* BiCuRb2Cs3Sb (R3m): r²SCAN incompressibility 14 GPa
* PbNiTh (F-43m): SevenNet-l3i5 (machine-learned potential) incompressibility 111 GPa